First-principles data

Au4In5Sn3 (space group I-42m), Hg substituting for In (site 3 of 3), 20% Hg / HSE06 / density of states within about 0.4 eV of the Fermi level 0.285 states/eV per atom
InGa2AlP3N (space group No. 8) / r²SCAN / density 4.279 g/cm³ / mean distance to the nearest neighbour 2.166 Å / lattice constant a 7.549 Å / lattice constant b 7.489 Å / lattice constant c 5.328 Å / β of the conventional cell 90.55 °
Zr3FeSi3 (space group No. 12), cobalt on the iron site, 1 of 6 replaced / AM05 (remark: doubtful: it includes the strain energy of another functional's geometry) / substitution energy -0.23 eV
Cs2TeI4 (space group No. 139), (101) surface plane, film 12.9 angstroms in thickness / WC / electron affinity 3.33 eV
Hf4S3Se3Te2 (space group No. 1), neutral antisite selenium on the sulfur sublattice (site 1 of 3), simulation box of 24 atoms / HSE06+D3(BJ) / density of states within about 0.4 eV of the Fermi level 0.111 states/eV per atom
Ca2YAu3 (space group No. 65), neutral antisite yttrium on the calcium sublattice, simulation box of 24 atoms / r²SCAN (remark: doubtful: the result may have an error that comes from the set-up or the analysis) / mean outward shift of the defect site's first shell of neighbours -0.039 Å
InS (space group Pnnm), Bi substituting for S, 1 in 16 / AM05 (remark: doubtful: it includes the strain energy of another functional's geometry) / substitution energy 2.19 eV
Ba4Zn3 (space group No. 166), neutral barium vacancy (7-fold site), simulation box of 28 atoms / r2SCAN+D3(BJ)-ATM+SOC / density of states within about 0.4 eV of the Fermi level 1.020 states/eV per atom
ordered SnS1.75Te0.25 (space group No. 6) / optB88-vdW / density of states within about 0.4 eV of the Fermi level 0.145 states/eV per atom
TiV3 (space group No. 225), neutral vanadium vacancy (next to 4 Ti and 4 V), V-rich limit, 32-atom supercell / PET-OMAD-S (machine-learned potential) / defect formation energy 0.90 eV
NbRu2NiAl2 (space group No. 38) / HSE06 (remark: doubtful: it includes the strain energy of another functional's geometry) / energy of formation -0.70 eV/atom
B2 PdAl (space group Pm-3m), Pt substituting for Pd, 1 in 16 / r²SCAN / density of states within about 0.4 eV of the Fermi level 0.321 states/eV per atom
La5Ga2 (space group Ibam), (100) surface, 7.9 Å film / HSE12s (remark: doubtful: it includes the strain energy of another functional's geometry) / surface energy 0.95 J/m2
Ir4Rh4Ni, (110) thin film, roughly 11 angstroms thick, using the ordered phase's crystallographic axes, outermost iridium atoms replaced by platinum / HISS / work function 5.43 eV
Mn4Al3, (001) film, about 10 Å thick ({100} on the underlying cubic axes), with Cd for the outermost Al / LDA / work function 4.30 eV
SrAu2Al2 (space group P4/nmm), (100) surface, 8.9 Å film / r2SCAN+SOC / density of states within about 0.2 eV of the Fermi level 0.486 states/eV per atom
ordered GeS0.5Se0.5 (space group No. 26) / SCAN / mean electron mass 0.24 m_e
MnCoO4 (space group No. 74), (110) surface plane, film 6.0 angstroms in thickness / r²SCAN / net moment 0.89 μB/atom
LaNiBi (space group No. 216), (110) surface plane, film 7.0 angstroms in thickness / HSEsol / ionization energy 3.64 eV
ZnCd3As4O14 (space group No. 1) / PBEsol / energy of formation -1.30 eV/atom
Y4Zn4AlPb (space group No. 83) / PBEsol / energy of formation -0.44 eV/atom
Pd3Ni3Ge2Si (space group No. 189) / PBEsol / bulk modulus 196 GPa
TiSiO4 (space group P21/c), (010) surface, 8.8 Å film / LAK (remark: doubtful: it includes the strain energy of another functional's geometry) / surface energy 0.99 J/m2
ordered Sc0.625Al0.375N (space group No. 166) / r²SCAN / lattice constant a 3.074 Å / lattice constant c 59.85 Å